Computed values

crystal	symmetry	method	mean atomic volume [Å3/atom]
Cl6MoW	P-31m, #162	r2SCAN+U+rVV10	25